compound, symmetry, functional, result
thorium chromium boride (ThCr2B6), Immm, r2SCAN, "Drude plasma energy ħΩ_p 3.38 eV; rms band velocity at the Fermi level 3.82 ×10⁵ m/s; resistivity–mean free path product (ρλ) 17.6 ×10⁻¹⁶ Ω m²; ω_p,min 2.91 eV; maximum plasma frequency 3.93 eV; figure of merit ρλ along the optimal transport axis 13.1 ×10⁻¹⁶ Ω m²"
Sc5Mg2Ir2In intermetallic, P4/mbm, r2SCAN, "Drude plasma energy ħΩ_p 2.92 eV; rms band velocity at the Fermi level 3.01 ×10⁵ m/s; resistivity–mean free path product (ρλ) 19.8 ×10⁻¹⁶ Ω m²; ω_p,min 2.63 eV; maximum plasma frequency 3.44 eV; figure of merit ρλ along the optimal transport axis 18.2 ×10⁻¹⁶ Ω m²"
phoenicochroite (Pb2CrO5), -, r2SCAN, single-crystal elastic constant C11 88.5 GPa; single-crystal elastic constant C12 33.4 GPa; single-crystal elastic constant C13 20.1 GPa; single-crystal elastic constant C22 78.8 GPa; single-crystal elastic constant C23 17.3 GPa; single-crystal elastic constant C33 68.6 GPa
wurtzite-kesterite Ag2ZnSiS4, -, r2SCAN shifted to the HSE06 gap, static refractive index n(0) 2.36; electronic contribution to the dielectric constant 5.59; refractive index at a wavelength of 589 nm 2.48; long-wavelength refractive-index anisotropy 0.048; birefringence value (Δn) at λ = 589 nm 0.055; Abbe number 16
YMnB4, Pbam, r2SCAN, mean atomic volume 9.7 Å³ per atom
yttrium iridium boride (Y3Ir7B2), R-3m, r2SCAN, L* (CIELAB colour) 82; a* value -1; CIE b* 4; CIELAB chroma 4
Ba3Ga2Bi4 intermetallic, C2/c, r2SCAN+rVV10, conduction-band density-of-states effective mass 0.53 mₑ; effective DOS N_c (T = 300 K) 9.7e+18 per cm³; E_CB2 − E_CB1 0.02 eV; hole effective mass m_h* 0.20 mₑ; density of states effective mass of holes 0.27 mₑ; 300 K effective density of valence-band states N_V 3.5e+18 per cm³
PdIn2 intermetallic, Fddd, r2SCAN, unscreened Drude plasma energy 5.31 eV; minimum Drude plasma frequency over polarization directions 4.88 eV; ħω of the lowest plasmon 12.29 eV; quasi-static Q_LSPR (−ε_1/ε_2) at 633 nm 0.59; opaque-surface solar absorptance α_sol 29 %; luminous transmittance T_lum for a 10 nm thin film 22 %
TiAgIn intermetallic, Cmcm, r2SCAN, mean atomic volume 18.5 Å³ per atom
rubidium platinum carbide (Rb2PtC2), P-3m1, r2SCAN, spin-orbit-corrected cohesive energy E_coh 4.51 eV atom⁻¹
Zr4SiTe2, I4/mcm, r2SCAN, Te 5p PDOS per atom integrated over occupied states 4.4; DOS-weighted average of E − E_F over occupied Te 5p states -4.25 eV
Ca2Ge, Pnma, r2SCAN shifted to the HSE06 gap, refractive index along the a axis at 589 nm 4.30; refractive index at 589 nm for light polarized along b 4.48; refractive index n in the crystallographic c direction at λ = 589 nm 5.28
calcium palladium phosphide (Ca2PdP3), Fmmm, r2SCAN, "mean ε2 over 800–2500 nm (interband only, no Drude term) 9.1"
indium tin selenide (InSnSe), P-3m1, r2SCAN+rVV10, imaginary part of the interband dielectric function at 0.5 eV 0.68; imaginary part of the interband dielectric function at 0.75 eV 1.1; imaginary part of the interband dielectric function at 1 eV 1.8; imaginary part of the interband dielectric function at 1.25 eV 1.9; imaginary part of the interband dielectric function at 1.5 eV 1.8; imaginary part of the interband dielectric function at 2 eV 3.3
FeGa2SeS3, P1, r2SCAN, incompressibility 46 GPa
La6CuGa intermetallic, I4/mmm, r2SCAN, net magnetization 0.00 μB per atom